First-principles data

one iridium atom on an unsupported 1H-MoS2 monolayer with a pair of sulfur vacancies stacked directly above one another in the two faces, in its adsorbed configuration by r2SCAN+rVV10 (remark: this method missed its lab check) → absolute out-of-plane displacement from the sheet mid-plane 1.79 Å
near-interface C dangling bond with three Si neighbours in SiO2 on the polar 4H-SiC surfaces, 0.8 Å into the 4H-SiC from interface 2, the C face, (000-1), of 4H-SiC against SiO2, total charge 0, reaction: C• + H2O → C-OH + H by HSE06 + transition-state theory with a kT/h prefactor (remark: one path at one site in one model; the released atom ends up bonded, not free; an end point may not be fully relaxed; not checked against measurements) → decadic logarithm of the ZPVE-corrected rate constant of the reverse reaction in s⁻¹ at 125 °C 4.4, decadic logarithm of the ZPVE-corrected rate constant of the reverse reaction in s⁻¹ at 400 °C 8.1
aqueous-phase hydrolysis of the Si-C linkage by H3O⁺ in the SiF3-CH3 cluster representing a low-κ organosilicate dielectric, 1 M etchant, 4 more waters treated explicitly, associative channel by r2SCAN-D4/SMD//B3LYP-D4 (remark: this method missed its lab check; the change with temperature is unreliable; probably too high, as the hydronium must stay beside the bond) → decadic logarithm of the Eyring–Polanyi rate per bond in s⁻¹ at 80 °C with etchant at 1 mol dm⁻³ -11.2, decadic logarithm of the Eyring–Polanyi rate per bond in s⁻¹ at 160 °C with etchant at 1 mol dm⁻³ -8.6
lone cesium atom on a free-standing one-layer 1H-NbS2 membrane with one missing S atom in the top face, adsorption from the upper side, relaxed by rev-vdW-DF2 (remark: the same calculation in r2SCAN+rVV10 missed its lab check) → atom height above the monolayer mid-plane 3.22 Å
gas-phase reaction Al(N(CH3)2)(CH3)2 → Al(CH3N)(CH3)2 + CH3 by CCSD(T)//PBE0-D3(BJ) (remark: not checked against measurements) → ΔH_298K of reaction 365.3 kJ mol⁻¹
H interstitial near the amorphous SiO2/amorphous InGaZnO4 interface, depth of 6.0 Å in amorphous InGaZnO4 from interface 2, 1 O neighbor(s) in charge state +1, 1 In and 1 Zn neighbor(s) in charge state -1 by HSE (remark: one site in one model) → M_tot (spin) for charge state +1 0.00 μB, d_min of the H atom (bond to O, q = +1) 0.970 Å, Q(H) from IAO analysis, charge state +1 0.36 e
polar orthorhombic ZrO2 (space group 29) with cation-site Sc at 6.25% and compensating O vacancies on 1.56% of the O sublattice, no applied stress, random alloy modelled by one Zr30Sc2O63 SQS, single-domain, axis convention: 1 the longest axis, 3 parallel to P on the fluorite-referenced branch by r2SCAN+rVV10 (remark: not checked against measurements) → 33 component of the piezoelectric stress tensor e -1.43 C/m², 31 component of the piezoelectric stress tensor e -1.36 C/m², 32 component of the piezoelectric stress tensor e -1.73 C/m², 15 component of the piezoelectric stress tensor e -0.20 C/m², 24 component of the piezoelectric stress tensor e 0.72 C/m²
BN (space group F-43m), vacant N site, charge 0, spin 1/2, about D2d symmetry, nucleus: N with 4 B at 1.56 to 1.60 Å, 1.6 Å from the atom with the most spin, mean of 4 alike by HSE → ¹⁴N principal hyperfine coupling constant (smallest in magnitude) -0.99 MHz, ¹⁴N principal hyperfine coupling constant (middle by magnitude) -1.88 MHz, ¹⁴N hyperfine A-tensor eigenvalue with the largest absolute value -1.89 MHz, part of the ¹⁴N hyperfine constant a_iso due to core-electron spin polarization -0.05 MHz
amorphous oxide with a metal composition of In:Ga:Zn = 2:3:1, Ga atom (bonded to 4 O; 3.87 Å from the defect) at an O vacancy holding two H (charge 0; as two H on metals; the missing O was bonded to 2 In, 1 Ga and 1 Zn; nearest metals In at 1.8 Å, Ga at 2.1 Å, Zn at 2.4 Å, In at 2.4 Å and In at 3.4 Å) by HSE06 on r2SCAN geometries (remark: such values missed their lab check; a learned potential made the glass) → ⁷¹Ga quadrupole coupling C_Q (eQV_zz/h) -16.1 MHz
free pair of neutral beryllium and carbon atoms, lowest-energy spin-unrestricted solution found by scalar-relativistic r2SCAN → ⟨S²⟩ at 0.05 Å 0.00, ⟨S²⟩ at 0.07 Å 0.00, ⟨S²⟩ at 0.1 Å 0.00, ⟨S²⟩ at 0.125 Å 0.00, ⟨S²⟩ at 0.15 Å 0.00, ⟨S²⟩ at 0.2 Å 0.00
Al3Ti (space group I4/mmm), isolated [100] wire in vacuum, 0.79 nm in diameter,, D022 structure, 12 atoms per repeat, as Al9Ti3 by r²SCAN → proportion of bulk bonds up to 3.24 Å long missing from the unrelaxed as-cut structure 36 %, fraction of undercoordinated atoms in the ideal bulk-cut structure 100 %
Ge diffusion in bulk fcc Al by GGA-PBEsol (remark: the same calculation in r2SCAN missed its lab check) → Arrhenius activation energy for diffusion, including any point-defect formation term 1.29 eV
transfer of one CH3CH(CH2)CH3 ligand from adsorbed Al(CH3CH(CH2)CH3)2 to the Al/Sc-terminated Al3Sc(111) surface to leave adsorbed Al(CH3CH(CH2)CH3) by harmonic transition-state theory on r2SCAN+rVV10//rev-vdW-DF2 (remark: the same calculation in rev-vdW-DF2 missed its lab check on barriers) → log10 of the rate constant of the forward reaction in s⁻¹ at 200 °C 4.6, log10 of the rate constant of the forward reaction in s⁻¹ at 300 °C 6.0, log10 of the rate constant of the forward reaction in s⁻¹ at 400 °C 7.1, log10 of the backward rate constant in site⁻¹ s⁻¹ at 300 °C and unit coverages 5.9
β-ZrF4(-111), reaction Zr(OCH3)2* + 2 F* → Zr vacancy + ZrF2(OCH3)2(g) at a top Zr atom (originally bonded to 6 F), 1.80 nm² cell by r2SCAN+rVV10 (remark: not checked against measurements) → etch product desorption energy 3.19 eV
a-SiO2 slab with 4.1 surface OH per nm², reaction OH* + phenol → OPh* + H2O, 1.45 nm² surface unit cell by r2SCAN+rVV10 (remark: this method missed its lab check on barriers; one patch of a glass that a learned potential made; the adsorbed and transition states count from slightly different forms of the surface; the slab has a lower form) → ETS − EIS, with the adsorbed state as initial state (IS) 1.52 eV
monoclinic HfO2 (space group P2_1/c), Hf interstitial, M_tot = 1 μ_B at q = +3, M_tot = 0 μ_B at q = +2 by HISS (remark: this method missed its lab check) → (3+/2+) thermodynamic transition level above the valence band edge 4.70 eV, (3+/2+) thermodynamic transition level below the conduction band edge 1.88 eV